First-principles data

1. a Si dangling bond (backed by two C and one O) near the interface of SiO2 on 3C-SiC(001), 0.7 Å into the 3C-SiC from interface 1, total charge 0, reaction: Si• + H2 → Si-H + H: LC-ωPBE (remark: one path at one site in one model; the same calculation in HSE06 missed its lab check) energy of the initial state relative to the neutral dangling bond alone and H2 in the gas 0.31 eV, energy of the transition state relative to the neutral dangling bond alone and H2 in the gas 1.00 eV, energy of the final state relative to the neutral dangling bond alone and H2 in the gas 0.87 eV, reaction energy from separated reactants to separated products 0.67 eV
2. unsaturated three-coordinated C with three C back-bonds close to the interface of SiO2 on diamond(111), 0.7 Å into the diamond from interface 2, total charge 0, reaction: C• + H2 → C-H + H: HISS (remark: one path at one site in one model; not checked against measurements) energy of the initial state relative to the neutral dangling bond alone and H2 in the gas 0.15 eV, energy of the transition state relative to the neutral dangling bond alone and H2 in the gas 0.70 eV, energy of the final state relative to the neutral dangling bond alone and H2 in the gas 0.07 eV, reaction energy from separated reactants to separated products -0.03 eV
3. HfO2/SiO2 on Si(110), Si dangling bond (backed by three Si, a centre of the Pb family) near the interface, 0.8 Å into the Si from interface 4, the lower (110) face of Si against SiO2, total charge 0, reaction: Si• + H2 → Si-H + H: RPBE (remark: one path at one site in one model; the released atom ends up bonded, not free; the same calculation in HSE06 missed its lab check) energy of the initial state relative to the neutral dangling bond alone and H2 in the gas 0.53 eV, energy of the transition state relative to the neutral dangling bond alone and H2 in the gas 1.01 eV, energy of the final state relative to the neutral dangling bond alone and H2 in the gas 0.53 eV